When a Cl atom (in C2H6ClSi; bonded to Si, and to Zr of the surface) of reacted SiMe2Cl2 (split into C2H6ClSi (on O and Zr) and Cl (on Zr)) on clean monoclinic ZrO2(-111) surface (adsorption density 0.75 nm⁻²) is calculated with r2SCAN+rVV10 (remark: other products may be lower), the Cl–Si bond length is 2.15 Å, the adsorbate–substrate bond distance d(Cl–Zr) is 2.87 Å and the height along the surface normal, measured from the adsorbate-free slab's topmost heavy atom is 1.9 Å. When an O atom (bonded to 3 In and 1 Ga; to 4 In without the defect; 1.72 Å from the defect) at an O vacancy (charge +2; the missing O was bonded to 2 In and 1 Ga; nearest metals Ga at 1.3 Å, In at 2.4 Å, In at 2.5 Å, Zn at 2.9 Å and In at 3.3 Å) in amorphous In-Ga-Zn oxide (In:Ga:Zn = 10:1:1) is calculated with r2SCAN (remark: not checked against measurements; a learned potential made the glass; includes a lasting rearrangement of the glass; without the cell's charged background, about 0.2 eV higher per unit of positive charge; with the core hole its sign may differ), the O 1s BE shift (initial state only) vs. mean O BE of the defect-free film is -0.03 eV and the O 1s BE shift (initial state only, same atom, defective minus pristine) is 0.32 eV. We ran HSE06 on a Zn–Mg defect pair (Zn_Ga–Mg_Ga) in GaN (gallium nitride) (charge 0, spin 1, about Cs symmetry, nucleus: N with 2 Ga at 1.92 Å, 1 Zn at 2.08 Å and 1 Mg at 2.09 Å, with the most spin) (remark: probably depends on the cell's size) and found that its isotropic ¹⁴N hfcc is 9.82 MHz, its axial part b of the ¹⁴N hyperfine interaction (A∥ = a_iso + 2b) is 14.6 MHz, its ¹⁴N quadrupole coupling constant e²qQ/h is 4.28 MHz, its electric field gradient asymmetry parameter is 0.47, its spin-up minus spin-down electron count in the atom's Voronoi cell is 0.648 electrons and its PAW-sphere s spin population of the atom is 0.016 electrons. When a Na–Pt defect pair (Na_i–Pt_Si) in Si (charge 0, spin 1/2, about C1 symmetry, nucleus: Si with 4 Si at 2.33 to 2.36 Å, 3.96 Å from the atom with the most spin) is calculated with PBEsol on HSE06 geometries (remark: the ground state is unsure; the isotropic part lacks core polarization), the isotropic ²⁹Si hyperfine parameter A_iso is -16.7 MHz and the anisotropic part b of the silicon-29 hyperfine interaction (where A∥ = a + 2b) is -2.77 MHz.